First-principles data

Task: estimate the HISS result for a Si dangling bond (backed by two Si and one Ge, a centre of the Pb family) near the interface of Si0.75Ge0.25(001)/SiO2 interface with Si0.75Ge0.25 pseudomorphically strained to Si (0.9 Å into the Si0.75Ge0.25 from interface 1, total charge +1, reaction: Si-H → H in one of that atom's back bonds) (remark: one path at one site in one model; a carrier stays in the bands, so the reacting atoms have another charge; the same calculation in HSE06 missed its lab check).
Answer: forward barrier 1.83 eV, reverse barrier 0.07 eV and reaction energy (final less initial state) 1.76 eV